[r2SCAN with a full core hole] amorphous InGaZnO4, O atom (of a hydroxyl; neighbours Zn at 1.94 Å (which has 4 O), In at 2.15 Å (5 O), In at 2.30 Å (5 O); H at 1.016 Å; 1.02 Å from the defect) at interstitial H (charge +1; as a hydroxyl; nearest metals In at 2.5 Å, Ga at 2.5 Å, Zn at 2.5 Å, In at 2.5 Å and In at 3.0 Å), 1 eV broadening, energy scale calibrated to ZnO's measured peak (remark: such values missed their lab check; a learned potential made the glass): E_onset (O K-edge, σ = 0.25 Mb) = 533.44 eV, centroid energy of the O K-edge absorption spectrum between 528 and 548 eV = 539.69 eV, O K-edge NEXAFS peak position (1st of 2) = 536.7 eV, O K-edge absorption peak energy (2nd of 2 peaks) = 540.0 eV